Formula; Symmetry; Case; Theory; Remark; Result
hydroxylated (101) face of α-cristobalite SiO2 with 4.9 OH nm⁻² present as single silanols; -; "band of the N-C stretch of CH2 bonded to C and N (mixed with the N-C stretch of CH3 bonded to N; the higher in wavenumber of 2 such; one mode per cell) at the reacting site after the step O-H* + Hf(NEtMe)4 → O-Hf(NEtMe)3* + HNEtMe, computational cell 1.6 nm² in area"; rev-vdW-DF2; "such values missed their lab check in r2SCAN+rVV10; the product may have lower forms"; harmonic wavenumber 1146 cm-1
HfO2; Pca21; Mg on Hf's site next to N on O's site, charge +2, at a 3-fold site of O, C1 symmetry, local vibrational mode: the 2nd highest of 2, an asymmetric O-N-O stretch; RPBE at r²SCAN's lattice; its lab check passed, but had no case like this; harmonic wavenumber 892 cm-1
bare Mo(110); -; band of the antisymmetric C-H stretch of CH2 bonded to C and Ru (2 modes per cell) at the reacting site after the step Ru(dmbd)(CO)3 → Ru(dmbd)(CO)2* + CO* (dmbd = 2,3-dimethylbutadiene), 1.1 nm² cell; rev-vdW-DF2; "such values missed their lab check in r2SCAN+rVV10; the product may have lower forms"; harmonic wavenumber (intensity-weighted mean) 3105 cm-1
Si(100)-(2×1), with one H on each dimer atom; -; "band of the skeletal bend at CH bonded to two C and Ru (mixed with the antisymmetric Ru-C stretch of CH bonded to two C and Ru; the lower in wavenumber of 2 such; one mode per cell) at the reacting site after the step Si-H* + Ru(EtCp)(dmpd) → Si-Ru(EtCp)* + Hdmpd (dmpd = 2,4-dimethylpentadienyl), 1.2 nm² cell"; rev-vdW-DF2; the product may have lower forms; harmonic wavenumber 552 cm-1